DFT results

Cd6S5Te (space group C2), (100) surface, 6.3 Å film by HSE06@PBE -> VBM depth below vacuum 6.14 eV
MgIrZn2O6 (space group R3), neutral Ir vacancy, 40-atom cell by MS-PBEl -> density of states within about 0.4 eV of the Fermi energy 0.481 states/eV per atom
Al2O6W (space group P-31m, no. 162) by PBEsol -> theoretical energy gap 2.39 eV
NbW6Mo (space group Cmmm), Hf substituting for Nb, 1 in 4 by PBEsol -> density of states within about 0.4 eV of the Fermi energy 0.429 states/eV per atom
Ge6S3Se2Te (space group Cm, no. 8), neutral point defect Te_Se (site 2 of 2), supercell size: 36 atoms, reference: pure elements by HSE06 (remark: doubtful: it includes the strain energy of another functional's geometry) -> formation energy 0.60 eV
CuGaLaNi(11-20) surface (space group R3m, no. 160), 6.3 Å thick by r2SCAN -> density of states within about 0.2 eV of the Fermi energy 0.755 states/eV per atom
GeSSeSn (space group P2_1/m, no. 11), 2D sheet, 1-layer by rev-vdW-DF2 -> energy of cleavage 0.44 J/m^2
CNTa2(11-20) surface (space group P-6m2, no. 187), 5.9 Å thick by PBEsol -> density of states within about 0.2 eV of the Fermi energy 0.632 states/eV per atom
FeSn2Y6(10-10) surface (space group P-62m, no. 189), 7.0 Å thick by PBEsol (remark: doubtful) -> maximum local spin moment 1.076 μB
BiGaO6Te (space group P312, no. 149), point defect Ge_Ga, substituted fraction x = 1/6 by r2SCAN-L (remark: doubtful: it includes the strain energy of another functional's geometry) -> substitution energy E_sub 2.18 eV
RuZn2Si, (10-10) film, about 10 Å thick (on the ordered crystal's own axes) by r2SCAN (remark: doubtful) -> density of states within about 0.2 eV of the Fermi energy 0.406 states/eV per atom
Ir3Ru (space group Pm-3m, no. 221), neutral point defect Ir_Ru, calculated in a cell of 32 atoms by r2SCAN -> mean outward relaxation of the nearest neighbours around the defect 0.009 angstrom, largest displacement magnitude among host-lattice atoms 0.009 angstrom
Mn2Si2Y(100) surface (space group I4/mmm, no. 139), 7.7 Å thick by PET-OMat-S (machine-learned potential) -> surface energy 1.92 J/m^2
Ca2Mn2O2SSe (space group P1, no. 1), neutral point defect V_O (site 2 of 2), supercell size: 32 atoms, reference: pure elements by PBEsol (remark: doubtful: it relaxed to a cell whose proportions differ from the given one's by over 8%) -> formation energy 5.24 eV
nickel monosilicide (NiSi) (space group Pmmn, no. 59), point defect Mg_Ni, substituted fraction x = 1/16 by r2SCAN -> lattice constant a 2.967 angstrom, lattice parameter b 3.315 angstrom, c 4.720 angstrom, average bond length at the dopant site (10 nearest neighbors) 2.573 angstrom, ΔV/V (per-atom volumes) 2.642 %
Si3GeS8 (space group I-42m) by MACE-MPA-0+D3(BJ) (machine-learned potential) -> E_form -0.61 eV/atom